Calculated properties

gas-phase dissociative ionization e⁻ + Cu(acac)(C2H4) → Cu(C2H4) + acac⁺ (rearranged) + 2 e⁻, acac: acetylacetonato
functional: r2SCAN-D4//ωB97X-D3(BJ)
remark: not checked against measurements
thermochemical threshold energy at 0 K: 13.46 eV

orthorhombic Si₂N₂O (space group Cmc2₁, #36), Si monovacancy (V_Si), net spin 0 μB at charge -2 and 1 μB at charge -3, in a metastable form at charge -3
functional: r2SCAN
remark: a lower electronic state was found; the carrier changes its orbital on the way; one vibration describes it poorly; such barriers missed their lab check, and real ones can be far lower
Marcus capture barrier (electron capture at charge -2): 0.00 eV

a-Si₃N₄ with 4.3 NH₂ sites/nm² and 4.3 NH sites/nm², band of the bend of NH bonded to two Si (the 2nd highest in wavenumber of 3 such; 3 modes per cell), 1.2 nm² cell
functional: PBEsol
remark: such values missed their lab check in r2SCAN+rVV10; one small patch, and a learned potential made the glass
harmonic wavenumber (intensity-weighted mean): 1064 cm-1

tetragonal HfO₂ in P42/nmc with Sn at 3.12% of the cation sites and uncompensated O vacancies at 3.12% of the O sites, stress-free, one quasi-random Hf31SnO62 cell
functional: PBEsol
remark: not checked against measurements; the tetragonal cell is distorted, and is tetragonal only on average; the atoms moved further after the cell was relaxed, which leaves some stress
shortest edge of the pseudocubic cell: 5.052 Å
middle edge of the pseudocubic cell: 5.072 Å
longest edge of the pseudocubic cell: 5.184 Å

a free-standing (111) film of 5 cation layers cut from polar orthorhombic (Pca21) ZrO2, polar axis c, with 1 × (O replaced by N on the positive face and O replaced by F on the negative face) per 46 Å² cell
functional: r2SCAN+rVV10
remark: not checked against measurements
spacing between cation layers 1 and 2 (counted from the polarization's positive face): 2.933 Å
spacing between cation layers 2 and 3 (counted from the polarization's positive face): 2.970 Å
spacing between cation layers 3 and 4 (counted from the polarization's positive face): 2.972 Å
spacing between cation layers 4 and 5 (counted from the polarization's positive face): 2.954 Å

CH₂N adsorbed on the Cu(111) surface
functional: rev-vdW-DF2
net Bader charge on the adsorbate: -0.50 e
work function change on adsorption (one adsorbate per 0.9 nm²): -0.58 eV
highest harmonic wavenumber of the adsorbate: 3002 cm-1

wurtzite Al₀.₈₃Sc₀.₁₇N alloyed with La at 2.08% of the cation sites, stress-free, one quasi-random Al39Sc8LaN48 cell, uniform polarization reversal through the layered hexagonal structure
functional: HSE06 on r2SCAN+rVV10 geometries
calculated band gap (at the transition state): 3.46 eV

amorphous oxide of Ga and Zn in the atomic ratio 2:1, Zn atom (bonded to 3 O; 3.64 Å from the defect) at interstitial H (charge -1; as H on metal; nearest metals Ga at 1.7 Å, Ga at 1.8 Å, Ga at 3.2 Å, Ga at 3.3 Å and Ga at 3.6 Å)
functional: r2SCAN
remark: not checked against measurements; a learned potential made the glass; usually not the lowest form at this charge; includes a lasting rearrangement of the glass; without the cell's charged background, about 0.2 eV higher per unit of positive charge; with the core hole its sign may differ
initial-state Zn 1s binding-energy shift (relative to its element's mean in the defect-free film): 0.13 eV
initial-state Zn 1s binding-energy shift (relative to the same atom without the defect): -0.43 eV

SiO2 on diamond(111), model's 36 O atoms bonded to one C and one Si in the amorphous SiO2 in a stack
functional: PBEsol on HSE06 geometries
remark: atoms' shifts narrowly missed their lab check; one small model of the interface
mean initial-state O 1s binding-energy shift (relative to the mean line inside the amorphous SiO2): -0.83 eV
lowest initial-state O 1s binding-energy shift (relative to the mean line inside the amorphous SiO2): -1.06 eV
highest initial-state O 1s binding-energy shift (relative to the mean line inside the amorphous SiO2): -0.58 eV

RbAu5 (space group P6/mmm), r2SCAN structure
functional: HSE06
ballistic conductance per area (across the (0001) plane): 0.442 ×10¹⁵ S/m²
ballistic conductance per area (across the (10-10) plane): 0.344 ×10¹⁵ S/m²
ballistic conductance per area (across the (11-20) plane): 0.347 ×10¹⁵ S/m²
ballistic conductance per area (across the (10-11) plane): 0.433 ×10¹⁵ S/m²

amorphous In-Ga-Zn oxide (In:Ga:Zn = 3:1:2), O atom (bonded to 1 In and 3 Zn; 3.23 Å from the defect) at an O vacancy holding one H (charge -1; as H on metal; the missing O was bonded to 2 In and 2 Zn; nearest metals In at 1.3 Å, In at 1.7 Å, In at 2.8 Å, Zn at 3.8 Å and Ga at 3.8 Å)
functional: r2SCAN
remark: such values missed their lab check; a learned potential made the glass; metals trap two of the electrons, and in HSE06 such forms are almost never as stable as charge +1
quadrupole coupling C_Q of ¹⁷O: -2.54 MHz
field-gradient asymmetry η: 0.89

hcp Ru(0001) / 4 atomic planes of bcc Ta(110) / fcc Rh(111) junction, listed from the bottom up, matched at 11:9:11 surface cells, strained by up to 0.3%, each crystal's close-packed rows turned from the last one's by 5° then 5°
functional: r2SCAN
remark: an idealized interface
net Bader charge per area of the lower Ru: -5.3 e/nm²
net Bader charge per area of the Ta: 11.6 e/nm²
net Bader charge per area of the upper Rh: -6.4 e/nm²

AlN(0001), with NH2 on three in four of the top Al atoms and NH3 on the rest, reaction N-H* + HfCpCl3 → N-HfCl3* + CpH (HfCpCl3 = trichloro(cyclopentadienyl)hafnium), 1.00 nm² cell, gas at 10 Pa
functional: transition-state theory on optB88-vdW//r2SCAN+rVV10
remark: r2SCAN+rVV10 missed its lab check on sticking probabilities; the polar slab has an unscreened field; the saddle may be that of another motion; with estimated vibrations
log10 of the rate constant of the reaction from the adsorbed state in s⁻¹ (250 °C): -3.8

gas-phase dissociation LaCl3(NCMe)⁻ → LaCl2(NCMe) + Cl⁻, NCMe: acetonitrile
functional: ωB97M-V//ωB97X-D3(BJ)
remark: not checked against measurements
dissociation energy at 0 K: 2.80 eV

amorphous Ga2O3, Ga atom (bonded to 4 O; to 5 O without the defect; 2.30 Å from the defect) at an O vacancy (charge +2; the missing O was bonded to 3 Ga; nearest metals Ga at 2.1 Å, Ga at 2.1 Å, Ga at 2.3 Å, Ga at 2.7 Å and Ga at 3.1 Å)
functional: r2SCAN
remark: not checked against measurements; a learned potential made the glass; without the cell's charged background, about 0.2 eV higher per unit of positive charge; with the core hole its sign may differ
initial-state Ga 1s binding-energy shift (relative to its element's mean in the defect-free film): 0.34 eV
initial-state Ga 1s binding-energy shift (relative to the same atom without the defect): 0.41 eV

Al(MeCp) adsorbed on Al/Sc-terminated Al3Sc(111)
functional: detailed balance with unit sticking on optB88-vdW//rev-vdW-DF2
remark: the same calculation in rev-vdW-DF2 missed its lab check on binding energies
log10 of the desorption rate constant in s⁻¹ (200 °C): -1.7
log10 of the desorption rate constant in s⁻¹ (300 °C): 1.4
log10 of the desorption rate constant in s⁻¹ (400 °C): 3.6